Simulation summary

compound, symmetry, case, theory, remark, result
GaFe6Ge, Fm-3m, -, LAK, -, density of states within about 0.4 eV of the Fermi energy 0.434 states/eV per atom; spin polarization ratio near the Fermi energy -25.54 %; maximum local spin moment 2.747 μB
PtHf2Ge2(0 1 0) slab, C2/m, 6.1 Å slab, SevenNet-0 (machine-learned potential), -, E_surf 1.5 J/m2
Ag4HfSc5, P4/mmm, -, PBEsol, -, density of states within about 0.4 eV of the Fermi energy 1.080 states/eV per atom
TiWTa2C4, Cmmm, "neutral antisite tantalum on the tungsten sublattice (Ta(W)), vs. pure elements, 32 atoms/cell", SevenNet-0 (machine-learned potential), -, formation energy -1.6 eV
Ir2MgO6(0 0 1) slab, P4_2/mnm, 13.9 Å slab, r2SCAN, -, density of states within about 0.2 eV of the Fermi energy 0.552 states/eV per atom
CmO2(1 1 0) slab, Fm-3m, 9.5 Å slab, HSE06, doubtful, density of states within about 0.2 eV of the Fermi energy 0.117 states/eV per atom; spin polarization ratio near the Fermi energy 100 %
CoHf6P2, P31m, "tantalum incorporated on the hafnium sublattice (Ta(Hf)) (14-fold site), 1/18 substitution", LDA, doubtful: it includes the strain energy of another functional's geometry, substitution energy E_sub 0.2 eV
Sn2Pd4ScY(11-20) slab, R-3m, 9.3 Å slab, r2SCAN, -, density of states within about 0.2 eV of the Fermi energy 0.561 states/eV per atom